First-principles data

1. LiNa3O5W(010) surface in #2, 11.4 Å film: N12-SX VBM depth below vacuum 5.33 eV
2. YSbS3 in P21/m, (010) surface, 8.1 Å film: HISS VBM depth below vacuum 6.28 eV
3. orthorhombic InLiS2(100) surface, 10.3 Å film: GGA-PBEsol VBM depth below vacuum 6.00 eV
4. BeGeTe4Tl2(001) surface in #121, 9.8 Å film: HSEsol VBM depth below vacuum 5.16 eV
5. CaO6SrTi2(100) surface in #121, 8.1 Å film: GGA-PBEsol VBM depth below vacuum 6.21 eV
6. O4SeSr(001) surface in #88, 9.1 Å film: DFT-LDA VBM depth below vacuum 7.41 eV
7. PbSr3Te4(110) surface in #123, 6.6 Å film: r²SCAN+rVV10 VBM depth below vacuum 4.84 eV
8. F3In2(010) surface in #12, 4.3 Å film: HSE06 hybrid DFT VBM depth below vacuum 6.11 eV
9. Al2GaInP2Sb2(010) surface in #8, 6.2 Å film: r2SCAN meta-GGA VBM depth below vacuum 5.17 eV
10. CdSSe4Zn4(100) surface in #119, 6.0 Å film: GGA-PBEsol VBM depth below vacuum 5.49 eV
11. α-Cl4Th(110) surface, 9.1 Å film: r²SCAN+SOC VBM depth below vacuum 8.63 eV
12. CdSiPAs in Cc, (010) surface, 12.2 Å film: GGA-PBEsol VBM depth below vacuum 5.31 eV
13. Sr3GeO in Pnma, (001) surface, 7.1 Å film: HSE06 hybrid DFT VBM depth below vacuum 2.01 eV
14. BiCsF6Hg(11-20) surface in #149, 12.5 Å film: HSE12+SOC VBM depth below vacuum 7.82 eV
15. Cl2FRb(110) surface in #123, 16.8 Å film: r2SCAN meta-GGA VBM depth below vacuum 6.45 eV
16. Cd3S2Te3Zn2(11-20) surface in #160, 4.3 Å film: r2SCAN meta-GGA VBM depth below vacuum 5.86 eV
17. AgLiO4S(100) surface in #82, 12.7 Å film: r2SCAN meta-GGA VBM depth below vacuum 6.95 eV
18. CsHSe(11-20) surface in #160, 16.8 Å film: sX-LDA VBM depth below vacuum 4.95 eV
19. Bi2Sb4S4Te5, sheet: DFT-LDA VBM depth below vacuum 5.36 eV
20. F3InTl(110) surface in #12, 4.2 Å film: vdW-DF3-opt1 VBM depth below vacuum 6.61 eV
21. LuPo2Tl(11-20) surface in #166, 6.6 Å film: r2SCAN meta-GGA VBM depth below vacuum 4.34 eV
22. S6Sn2Te in #162, atomically thin sheet, 4 layers: rev-vdW-DF2 VBM depth below vacuum 6.15 eV
23. Ge3O8Zn2, thin film exposing the (100) face, about 10 Å thick (on the ordered crystal's own axes): HSE12s VBM depth below vacuum 8.12 eV
24. SSb4SeTe4 in #8, atomically thin sheet, 2 layers: LAK (remark: doubtful) VBM depth below vacuum 4.22 eV